Simulation summary

ordered KTe0.5Se1.5 in P21/c, No. 14; derived from AMSET without the carriers' screening of phonons (r²SCAN's bands fitted to HSE06's, with spin-orbit coupling), and from the phonons' Boltzmann equation (r²SCAN+rVV10); maximum p-type thermoelectric figure of merit at 300 K (calculated κL) 0.0198
Lu3CuO6 in P-1, No. 2; derived from AMSET without the carriers' screening of phonons (r²SCAN's bands fitted to HSE06's, with spin-orbit coupling), and from the phonons' Boltzmann equation (r²SCAN+U); maximum p-type thermoelectric figure of merit at 300 K (calculated κL) 0.017
CuAu-I ordered In0.5Ga0.5As in P-4m2, No. 115; derived from AMSET without the carriers' screening of phonons (r²SCAN's bands fitted to HSE06's, with spin-orbit coupling), and from the phonons' Boltzmann equation (r²SCAN+rVV10); maximum p-type thermoelectric figure of merit at 300 K (calculated κL) 0.023
olivine-type Mg2GeSe4; derived from AMSET without the carriers' screening of phonons (r²SCAN's bands fitted to HSE06's, with spin-orbit coupling), and from the phonons' Boltzmann equation (r²SCAN+rVV10); maximum p-type thermoelectric figure of merit at 300 K (calculated κL) 0.0243